Ti8Si2CN3 (Cm, monoclinic) by r2SCAN -> mean distance from N to its 6 nearest neighbours 2.117 Å, mean distance from C to its 6 nearest neighbours 2.134 Å